DFT results

Formula  Space group  Case  Functional  Remark  Result
ordered Ge0.5Si4.5C  Pmm2  neutral Si vacancy (site 9 of 9), 48-atom simulation cell  r2SCAN meta-GGA  -  electronic DOS in a window of about ±0.4 eV centered on the Fermi energy 0.086 states/eV per atom
BaPb2Sc4O9  R-3m  -  r2SCAN meta-GGA  -  ΔEf -3.07 eV/atom
alpha-Si3N4  -  Zn-for-Si substitution (site 1 of 2), 1 in every 12 substituted  DFT (PBEsol)  doubtful: the moment doesn't fit the electron count, so bands are partly filled on this k-mesh  M_tot per cell 1.53 μ_B; maximum site-projected spin moment 0.290 μ_B
(101)-oriented Hf4ZnGa surface  P4/mcc  film thickness 4.0 Å  DFT (PBEsol)  -  surface formation energy 1.93 J/m²
(010)-oriented Fe2P2O7 surface  C2/m  film thickness 8.0 Å  DFT (PBEsol)  -  valence band maximum below the vacuum level 4.85 eV
TaRe3S4Te4  R3m  In-for-Ta substitution, 1 in every 4 substituted  r²SCAN+SOC  doubtful: it includes the strain energy of another functional's geometry  ΔE_sub 2.21 eV
(010)-oriented KCNSe surface  P21/c  film thickness 3.7 Å  r²SCAN+D3(BJ)-ATM  -  surface formation energy 0.20 J/m²
Ba2InO3Br  P4/nmm  neutral O vacancy (next to 1 In), 28-atom supercell, elemental reference states  HSE06 hybrid DFT  -  defect formation energy 4.34 eV
Lu2Ni2In  P4/mbm  (100) surface, 7.2 Å film  optB88-vdW  -  work function φ 3.38 eV
Nb3N  Pnma  Zr-for-Nb substitution (14-fold site), 1 in every 24 substituted  HSEsol  -  electronic DOS in a window of about ±0.4 eV centered on the Fermi energy 0.369 states/eV per atom
CuZnP2O7  C2/c  -  HSE06 hybrid DFT  -  computed VBM–CBM gap 3.56 eV
In4FeRu3Ga4  Imm2  -  r2SCAN meta-GGA  doubtful: it includes the strain energy of another functional's geometry  mixing enthalpy with respect to Cmcm InRuGa and Cmcm InFeGa 5.896 meV/atom
(11-20)-oriented SrGeF6 surface  R-3m  film thickness 10.7 Å  r²SCAN+rVV10  -  CBM depth below vacuum 3.13 eV
(110)-oriented ScRhCoIn surface  F-43m  film thickness 6.6 Å  DFT (PBEsol)  doubtful  electronic DOS in a window of about ±0.2 eV centered on the Fermi energy 0.636 states/eV per atom
(11-20)-oriented Ti2Nb2C3N surface  R-3m  film thickness 7.7 Å  HISS  -  work function φ 3.71 eV
Hf3Zr3MnSn2  P-62m  As-for-Sn substitution, dopant: As, 16.7%  DFT (PBEsol)  -  electronic DOS in a window of about ±0.4 eV centered on the Fermi energy 0.977 states/eV per atom